Ca2HfZrP4 in P2/m by PBEsol => mean distance from the Ca site to its 6 nearest neighbours 2.831 Å
CaPbSn2Te4 in P2/m, #10 by r2SCAN => mean distance from the Ca site to its 6 nearest neighbours 3.210 Å
Ca6SSe3Te2 in C2/m by r2SCAN => mean distance from the Ca site to its 6 nearest neighbours 3.028 Å
CaAuO2 in C2/m, #12 by r2SCAN => mean distance from the Ca site to its 6 nearest neighbours 2.458 Å